DFT results

formula, space group, case, functional, remark, result
Ge3Cl2Br4, P-3m1, -, GLLB-SC, doubtful, hole mass (harmonic mean over directions) 3.665 m_e
Cd₄Mg₂Se₂S₃Te, Cm, +3.6% shear deformation between [100] and [010], PBEsol, -, hole mass (harmonic mean over directions) 0.367 m_e; energy relative to the unstrained cell 1.967 meV/atom; shear stress 0.658 GPa